PBE predicts that Te2V2O9 (Fdd2, No. 43) has an effective mass of electrons of 8.68 m_0.
revPBE predicts that BaPt5 (P6/mmm, No. 191) (ε_biax = -1.5% in the (0001) plane) has a D(E) averaged from about 0.2 eV below to about 0.2 eV above E_F of 0.624 states/eV per atom.
MACE-MPA-0 (machine-learned potential) predicts that MnCrTi2 (Fm-3m, No. 225) has an atomic volume of 13.4 Å3/atom.
r2SCAN predicts that NaPF4 (R-3m) has a crystal density of 3.044 g/cm3, a mean nearest-neighbour distance of 2.067 Å, a cell parameter a of 3.837 Å and an average distance from the P site to its 8 nearest neighbors of 2.154 Å.